Calculated properties

Calculations on tetragonal HfWO4 (hafnium tungsten oxide) (P4/nmm) (biaxial ε_∥ = +1%, (001) plane) with DFT (PBEsol) yield a volume of 10 A^3/atom.